Simulation summary

nevskite (BiSe), (0001) biaxial strain, ε = -0.5% by r2SCAN+D3(BJ) -> out-of-plane strain ε_⊥ for the (0001) orientation 0.659 %
hexagonal Ti2Sn in #194, (0001) biaxial strain, ε = -0.5% by PBEsol -> out-of-plane strain ε_⊥ for the (0001) orientation 0.174 %
Ga3P2Sb in P3m1, -2% biaxial strain in the (0001) plane by r2SCAN -> out-of-plane strain ε_⊥ for the (0001) orientation 0.877 %
rhombohedral GeSb2Te4 in #166, (0001) biaxial strain, ε = -2.4% by PBEsol -> out-of-plane strain ε_⊥ for the (0001) orientation 3.216 %
HfZrCN in R3m, -2% biaxial strain in the (0001) plane by PBE -> out-of-plane strain ε_⊥ for the (0001) orientation 1.209 %
1T-PtSe2, (0001) biaxial strain, ε = +0.8% by PBE+D3(BJ) -> out-of-plane strain ε_⊥ for the (0001) orientation -1.097 %
trigonal MnFe2Ni9 in #164, (0001) biaxial strain, ε = +1.5% by PBEsol -> out-of-plane strain ε_⊥ for the (0001) orientation -0.836 %
rhombohedral MnBi2Te4 in #166, (0001) biaxial strain, ε = -3% by rev-vdW-DF2 -> out-of-plane strain ε_⊥ for the (0001) orientation 3.102 %
trigonal ZrSnS3Se in #156, (0001) biaxial strain, ε = -3.6% by PBE+D3(BJ) -> out-of-plane strain ε_⊥ for the (0001) orientation 1.899 %
WMoS2Se2 in P-6m2, -3% biaxial strain in the (0001) plane by PBE+D3(BJ) -> out-of-plane strain ε_⊥ for the (0001) orientation 1.109 %
MoSTe in R3m, -3% biaxial strain in the (0001) plane by PBE+D3(BJ) -> out-of-plane strain ε_⊥ for the (0001) orientation 1.951 %
hexagonal Mo2SSe3 in #187, (0001) biaxial strain, ε = -1.5% by PBE+D3(BJ) -> out-of-plane strain ε_⊥ for the (0001) orientation 0.585 %
Ge2Ga2Te5 in P-3m1, +3% biaxial strain in the (0001) plane by rev-vdW-DF2 -> out-of-plane strain ε_⊥ for the (0001) orientation -4.387 %
Sr3Hf2SnO9 in P-3m1, -0.8% biaxial strain in the (0001) plane by PBEsol -> out-of-plane strain ε_⊥ for the (0001) orientation 0.667 %
trigonal Sc2TeSe in #156, (0001) biaxial strain, ε = -1.6% by PBE+D3(BJ) -> out-of-plane strain ε_⊥ for the (0001) orientation 1.304 %
lonsdaleite (C) in P63/mmc, -1% biaxial strain in the (0001) plane by PBEsol -> out-of-plane strain ε_⊥ for the (0001) orientation 0.033 %
trigonal SnGe7 in #156, (0001) biaxial strain, ε = +3% by PBEsol -> out-of-plane strain ε_⊥ for the (0001) orientation -1.072 %
trigonal InGaAlP3 in #156, (0001) biaxial strain, ε = -3% by PBE -> out-of-plane strain ε_⊥ for the (0001) orientation 1.542 %
GaAl4Sb5 in R3m, +1.5% biaxial strain in the (0001) plane by PBE -> out-of-plane strain ε_⊥ for the (0001) orientation -0.728 %
hexagonal CuSe, (0001) biaxial strain, ε = +1.5% by r2SCAN -> out-of-plane strain ε_⊥ for the (0001) orientation -0.555 %
trigonal TiSn3S3Se5 in #156, (0001) biaxial strain, ε = +0.5% by PBE+D3(BJ) -> out-of-plane strain ε_⊥ for the (0001) orientation -0.435 %
tetradymite-type Sb2SeTe2, (0001) biaxial strain, ε = +1.6% by PBE+D3(BJ) -> out-of-plane strain ε_⊥ for the (0001) orientation -1.758 %
trigonal YbMg2Sb2 in #164, (0001) biaxial strain, ε = -0.75% by PBEsol -> out-of-plane strain ε_⊥ for the (0001) orientation 0.551 %
1T-TaSe2 in #164, (0001) biaxial strain, ε = -1% by rev-vdW-DF2 -> out-of-plane strain ε_⊥ for the (0001) orientation 0.597 %
BiNb2SbS4 in P-3m1, +1% biaxial strain in the (0001) plane by PBE -> out-of-plane strain ε_⊥ for the (0001) orientation -0.309 %
trigonal Mo3ReS7Se in #156, (0001) biaxial strain, ε = -2% by PBE+D3(BJ) -> out-of-plane strain ε_⊥ for the (0001) orientation 1.089 %
trigonal Nb2SSe2Te in #156, (0001) biaxial strain, ε = -0.5% by PBE+D3(BJ) -> out-of-plane strain ε_⊥ for the (0001) orientation 0.256 %
rhombohedral CsTlPb2F6 in #146, (0001) biaxial strain, ε = +0.5% by PBE -> out-of-plane strain ε_⊥ for the (0001) orientation -0.702 %
Mg4Zn4S5Se3 in R3m, -2% biaxial strain in the (0001) plane by PBEsol -> out-of-plane strain ε_⊥ for the (0001) orientation 1.451 %
hexagonal MoN in #194, (0001) biaxial strain, ε = +0.8% by PBE -> out-of-plane strain ε_⊥ for the (0001) orientation -0.431 %
hexagonal HfZr in #187, (0001) biaxial strain, ε = -3% by r2SCAN -> out-of-plane strain ε_⊥ for the (0001) orientation 2.132 %
trigonal CaMn2As2 in #164, (0001) biaxial strain, ε = -2% by PBE -> out-of-plane strain ε_⊥ for the (0001) orientation 1.211 %